Q: What does HSE give for half-Heusler TiPtGe (F-43m, cubic)?
A: The calculated energy gap is 1.7 eV.

Task: estimate the GGA-PBEsol result for PdZn (Pmmn, orthorhombic).
Answer: bulk modulus B<sub>0</sub> 150 GPa